Simulation summary

compound & case & theory & remark & base-10 logarithm of the per-site net rate in s⁻¹ at 150 °C, assuming no competing reactions & base-10 logarithm of the per-site net rate in s⁻¹ at 250 °C, assuming no competing reactions & base-10 logarithm of the per-site net rate in s⁻¹ at 350 °C, assuming no competing reactions & base-10 logarithm of the per-site net rate in s⁻¹ at 450 °C, assuming no competing reactions \\
\hline
a-SiO$_2$ with a surface OH coverage of 4.1 per nm² & reaction C7H18NO2Si* + H* → C3H9N + C4H10O2Si* at a full inhibitor layer of (3-aminopropyl)triethoxysilane (bound by APTES + H* → SiC7H18NO2* + C2H6O; 1.4 per nm²), 1.45 nm² cell & transition-state theory on ωB97M-V//r²SCAN+rVV10 & r2SCAN+rVV10 missed its lab check on layers' densities and losses; a higher saddle may lie on the way; one patch of a glass that a learned potential made; the saddle covers only part of the step; the slab has a lower form & -17.1 & -11.2 & -7.1 & -4.2 \\